DFT results

At the LAK on r²SCAN geometries level, an In atom (bonded to 5 O and 1 H; to 5 O without the defect; 2.04 Å from the defect) at interstitial H (charge -1; as H on metal; nearest metals In at 1.8 Å, In at 2.0 Å, In at 3.3 Å, Zn at 3.4 Å and Ga at 3.4 Å) in amorphous InGaZnO4 of low density (5.53 g/cm³) (remark: such values missed their lab check, which had only other elements; a learned potential made the glass; usually not the lowest form at this charge) shows a ¹¹⁵In quadrupolar coupling constant C_Q of 163 MHz.